First-principles data

gas-phase reaction NbH(NMe2)4 → Nb(NMe2)3 + HNMe2 | PBE0-D3(BJ) (remark: not checked against measurements; the saddle lies below the separated products; the products need a change of spin) | activation enthalpy at 298 K (one step) 146.0 kJ/mol | activation entropy at 298 K and 1 bar (one step) -2 J/(mol K)
protonolysis reaction TaF₅(g) + HI(g) → TaF₄I(g) + HF(g) | r2SCAN-D4//ωB97X-D3(BJ) (remark: the same calculation in ωB97M-V missed its lab check on activation energies; the saddle lies below the separated products) | activation enthalpy at 298 K (from separated reactants, singlet path) 24.3 kJ/mol
gas-phase reaction BMe3 + H2O → BMe2(OH) + CH4 | ωB97M(2)//PBE0-D3(BJ) (remark: not checked against measurements; the barrier from the reactants' complex may be much higher) | activation enthalpy at 298 K (one step, from separated reactants) 90.2 kJ/mol
gas-phase reaction Sb(NiPr2)3 → Sb(NHiPr)(NiPr2)2 + propene | PBE0-D3(BJ) (remark: not checked against measurements) | activation enthalpy at 298 K (one step) 257.3 kJ/mol | activation entropy at 298 K and 1 bar (one step) -8 J/(mol K)